Computed values

Task: estimate the r2SCAN+rVV10 result for a neutral vacant molybdenum site (Va_Mo) in Chevrel-phase YMo6Se8 (30-atom cell, from the pure elements).
Answer: formation energy E_f 2.34 eV

Q: What does r2SCAN meta-GGA give for ordered Mo0.5W2.5Si (P-4m2, No. 115)?
A: The D_calc is 15.04 g/cc, the ⟨dNN⟩ is 2.524 angstrom, the a-axis lattice constant is 4.920 angstrom, the c-axis lattice parameter is 4.887 angstrom, the mean interatomic distance between molybdenum and its 14 nearest neighbouring atoms is 2.853 angstrom and the mean interatomic distance between tungsten and its 14 nearest neighbouring atoms is 2.852 angstrom.